DFT results

[an independent-particle absorption spectrum (r2SCAN+D4, shifted to HSE06's gap)] SbSeI (space group Pnma): electronic permittivity by independent particles = 10.11, long-wave birefringence by independent particles = 0.588, long-wave refractive index by independent particles = 3.18, theoretical height of the onset of absorption above the band gap = 0.11 eV
[r2SCAN with independent particles and G0W0's gap] claudetite II (As2O3) (space group P21/c): electronic permittivity by independent particles = 3.35, Abbe number = 40.2, spread of the onset of absorption between polarisations = 0.08 eV, absorption coefficient at 230 nm = 0.00 per μm
[r2SCAN+rVV10 with independent particles and r2SCAN+rVV10's gap] paraelectric SbSI (space group Pnma): electronic permittivity by independent particles = 10.40, spread of the onset of absorption between polarisations = 0.12 eV [experiment: SbSI (phase not stated): electronic permittivity = 10 (along c, 295 K)]
[an independent-particle absorption spectrum (r2SCAN+rVV10, shifted to HSE06's gap)] LiBaAs (space group P63/mmc): electronic permittivity by independent particles = 7.83, long-wave birefringence by independent particles = 0.212, long-wave refractive index by independent particles = 2.80, spread of the onset of absorption between polarisations = 0.55 eV, theoretical height of the onset of absorption above the band gap = 0.03 eV
[r2SCAN+rVV10 with independent particles and HSE06's gap] Ba2Mg3SiAs2 (space group P63/mmc): electronic permittivity by independent particles = 10.82, spread of the onset of absorption between polarisations = 0.07 eV, absorption coefficient at 589 nm = 22.69 per μm
[r2SCAN+rVV10 with independent particles and HSE06's gap] CuI7 (space group P1), gap: HSE06, wavelength: 589, thickness: 500: electronic permittivity by independent particles = 10.03
[r2SCAN+rVV10 with independent particles and HSE06's gap] CdCl2 (space group R-3m): electronic permittivity by independent particles = 3.41, Abbe number = 38.0, spread of the onset of absorption between polarisations = 0.35 eV, limiting solar efficiency of a film 500 nm thick = 0.0 %, absorption coefficient at 589 nm = 0.00 per μm
[r2SCAN with independent particles and HSE06's gap] RbCu2TaS4 (space group Ama2): electronic permittivity by independent particles = 5.13, Abbe number = 11.7, spread of the onset of absorption between polarisations = 0.16 eV, limiting solar efficiency of a film 500 nm thick = 2.2 %, absorption coefficient at 589 nm = 0.00 per μm
[an independent-particle absorption spectrum (r2SCAN+rVV10, shifted to HSE06's gap)] KTiPSe5 (space group C2/m): electronic permittivity by independent particles = 7.05, long-wave birefringence by independent particles = 0.326, long-wave refractive index by independent particles = 2.66, spread of the onset of absorption between polarisations = 0.18 eV, theoretical height of the onset of absorption above the band gap = 0.14 eV
[r2SCAN+rVV10 with independent particles and HSE06's gap] Na4P2Se6 (space group Cmce): electronic permittivity by independent particles = 5.19, Abbe number = 10.6, spread of the onset of absorption between polarisations = 0.22 eV, limiting solar efficiency of a film 500 nm thick = 3.4 %, absorption coefficient at 589 nm = 0.00 per μm
[r2SCAN with independent particles and HSE06's gap] Hg2CdSnF6 (space group Pnnm): electronic permittivity by independent particles = 3.59, Abbe number = 12.7, spread of the onset of absorption between polarisations = 0.13 eV, absorption coefficient at 589 nm = 0.00 per μm
[r2SCAN with independent particles and HSE06's gap] KAgMg2F6 (space group P4/mmm): electronic permittivity by independent particles = 2.20, Abbe number = 85.6, spread of the onset of absorption between polarisations = 0.83 eV, absorption coefficient at 589 nm = 0.00 per μm